Task: estimate the HSE06 ΔSCF on r2SCAN+rVV10 geometries result for a surface Mg atom (bonded to 5 O, and to Cl of the adsorbate; 0.1 Å above the adsorbate-free surface's top heavy atom; one of 2 alike) beside intact adsorbed SiH2Cl2 on clean MgO(100) (coverage 0.71 per nm²) (remark: its lab check passed, but had no case like this; its calibration, in a metal, may not carry over; a bond of the surface opens).
Answer: E$_B$(Mg 2p3/2) (adsorbate-free surface E$_{vac}$ = 0, calibrated to one experimental line) 53.91 eV